First-principles data

formula  space group  case  theory  remark  result  observed
Al4CuIr  I422  -  r2SCAN  doubtful  density of states within about 0.2 eV of the Fermi level 0.322 states/eV per atom  -
ferroelectric orthorhombic HfO2(100) surface  -  slab thickness = 5.3 Å  PBE  -  electron affinity 3.06 eV  HfO2 (phase not stated): electron affinity 2.7 eV
NaCl-type LuS(001) surface  -  slab thickness = 13.3 Å  PBE  -  density of states within about 0.2 eV of the Fermi level 0.372 states/eV per atom  -
PdSr2O3  -  slab cut parallel to the (001) plane, t ≈ 13 Å, outermost Sr atoms replaced with Pb  rev-vdW-DF2  doubtful  work function 3.95 eV  -
β-PbO  Pbcm  substitutional silver impurity at the lead site, 1-in-16 replacement  r2SCAN+rVV10  -  net spin moment of the cell 1 μB; largest spin moment on one atom 0.340 μB  -
NiCoFe(100) surface  I4mm  slab thickness = 6.1 Å  r2SCAN  -  density of states within about 0.2 eV of the Fermi level 0.774 states/eV per atom; spin polarisation near the Fermi level -64.68 %; largest spin moment on one atom 3.086 μB  -
chalcopyrite ZnSnP2  I-42d  -  PBE  -  formation energy -0.17 eV per atom  formation enthalpy -86.6 kJ/mol
In3Al5P6As2  C2  -  PET-MAD-S 1.6+D3(BJ) (machine-learned potential)  -  formation energy -0.55 eV per atom  -
cinnabar CdTe  -  substitutional antimony impurity at the tellurium site, 1-in-12 replacement  PBEsol  doubtful  substitution energy 1.23 eV  -
In4Ni(110) surface  Ccce  slab thickness = 10.9 Å  PBEsol  -  density of states within about 0.2 eV of the Fermi level 0.543 states/eV per atom  -
Ti4C3N  R-3m  (11-20) surface, 6.1 Å film  PBE  -  surface energy 3.33 J/m²  -
Nb2CSn MAX phase  P63/mmc  In substituting for Sn, 1 in 8  SevenNet-0 (machine-learned potential)  -  substitution energy 0.00 eV  -